Simulation summary

gaseous IrCp(NCMe), name: (acetonitrile)(cyclopentadienyl)iridium by r2SCAN-D4//ωB97X-D3(BJ) (remark: not checked against measurements) => first vertical ionization energy 7.54 eV, adiabatic ionisation potential (AIP) for forming the rearranged cation 6.98 eV, E(neutral) − E(anion) with both at the neutral equilibrium geometry 0.25 eV, anion vertical electron detachment energy (VEDE) 0.84 eV
gaseous CrCpF, name: (cyclopentadienyl)fluorochromium by PBE0-D3(BJ)//ωB97X-D3(BJ) (remark: not checked against measurements) => first vertical ionization energy 7.23 eV, IE_ad 6.98 eV, E(neutral) − E(anion) with both at the neutral equilibrium geometry 0.53 eV, adiabatic electron affinity 0.90 eV, anion vertical electron detachment energy (VEDE) 1.50 eV